Simulation summary

AuInSn in R-3m, (0001)-oriented surface, film thickness 15.3 Å; r²SCAN; WF 4.27 eV
HfNbSeSTe2, ultrathin sheet; r²SCAN; WF 4.81 eV